First-principles data

- Nb4 Ta3 W2 (C2/m): DFT-r2SCAN N(EF) 1.04 per eV per atom